1. free pair of neutral palladium and platinum atoms, head-on approach along the lowest potential curve found, at the stated c.m. energy: scalar-relativistic LDA (remark: not checked against measurements; lacks spin-orbit coupling, which matters here) r_min at 1 eV 1.837 Å, r_min at 3 eV 1.773 Å, r_min at 10 eV 1.638 Å, r_min at 30 eV 1.451 Å, r_min at 100 eV 1.205 Å
2. free pair of neutral arsenic and rhenium atoms, lowest-lying state found, measured from the free-atom dissociation limit: scalar-relativistic LDA (remark: not checked against measurements; lacks spin-orbit coupling, which matters here) interatomic potential at 1 Å 184.5 eV, interatomic potential at 1.1 Å 115.4 eV, interatomic potential at 1.2 Å 72.91 eV, interatomic potential at 1.3 Å 45.59 eV, interatomic potential at 1.4 Å 27.29 eV, interatomic potential at 1.5 Å 14.82 eV
3. gas-phase reaction SiH2F2 → SiHF + HF: transition-state theory on PBE0-D3(BJ) with Lindemann falloff (remark: the same calculation in ωB97M-V missed its lab check on main-group rates) base-10 logarithm of the reaction rate constant in s⁻¹ at 300 °C in N2 at 100 Pa -18.9
4. P42/nmc-phase Hf0.5Zr0.5O2 whose cation sites are 6.25% Cr and whose O sites are 1.56% vacant, the vacancies compensating the dopant, 0 GPa, Hf15Zr15Cr2O63 quasirandom supercell, single configuration: DFT-HSE06 (remark: not checked against measurements; the tetragonal cell is distorted, and is tetragonal only on average) average high-frequency dielectric constant ε∞ 4.54